Simulation summary

* ferromagnetic Ni(100) surface with one top-plane Ni atom replaced by Pt: rev-vdW-DF2 vertical position of Pt above the clean surface's outermost atoms 0.17 Å, Pt off-centering distance 0.17 Å, nearest Pt–Ni separation 2.52 Å, atoms-in-molecules (AIM) charge of platinum -0.50 e, magnetic moment change of the slab -0.2 μB, maximum host-atom displacement Δr_max 0.05 Å
* Pt_Ni in NiSi(010) (Ni/Si-terminated, site depth 5.0 Å), indices refer to a cell with b < a < c: rev-vdW-DF2 vertical position of Pt above the clean surface's outermost atoms -4.94 Å, Pt off-centering distance 0.06 Å, nearest Pt–Si separation 2.38 Å, nearest Pt–Ni separation 2.68 Å, atoms-in-molecules (AIM) charge of platinum -1.46 e, maximum host-atom displacement Δr_max 0.16 Å
* N-terminated ε-TaN(10-11) with Pt in place of one N atom 0.8 Å below the surface, relaxed Pt position: off-site: rev-vdW-DF2 vertical position of Pt above the clean surface's outermost atoms 0.49 Å, Pt off-centering distance 1.36 Å, nearest Pt–N separation 2.48 Å, nearest Pt–Ta separation 2.55 Å, atoms-in-molecules (AIM) charge of platinum -1.02 e, maximum host-atom displacement Δr_max 0.13 Å